Simulation summary

Q: What does hybrid DFT (HSE06) give for Se_O in bixbyite indium oxide (charge +1, spin 1/2, about C1 symmetry, nucleus: In with 6 O at 2.11 to 2.27 Å, 4.48 Å from the atom with the most spin) (remark: this charge is never the stable one; rough, as it's sensitive to the k-mesh; the isotropic part lacks core polarization)?
A: The A_iso(¹¹⁵In) is -49.4 MHz and the ¹¹⁵In dipolar hyperfine coupling T (A∥ = A_iso + 2T) is 6.92 MHz.